| Compound | Symmetry | Method | Remark | Formation energy per atom [eV/atom] |
|---|---|---|---|---|
| Bi₄S₃OCl₄ | P3m1, no. 156 | PBEsol | doubtful: it includes the strain energy of another functional's geometry | -0.7 |
| Ca3Ru2Au | P4/mmm | vdW-DF | doubtful: it includes the strain energy of another functional's geometry | -0.1 |
| Ca₃Ta₂O₈ | R-3m, no. 166 | MACE-MPA-0 (machine-learned potential) | - | -3.1 |
| Rh₂PdAl₃ | P4/mmm, no. 123 | PBEsol | - | -1.0 |
| YNbGa | P4/nmm, no. 129 | PET-MAD-S 1.6 (machine-learned potential) | - | -0.5 |
| KAlH₂ | Cmcm, no. 63 | PET-OMat-S (machine-learned potential) | - | -0.2 |
| SnPbGe₇Si | Cm, no. 8 | MACE-MPA-0 (machine-learned potential) | - | 0.1 |
| Zr₂Tl | I4/mmm, no. 139 | PBEsol | - | -0.1 |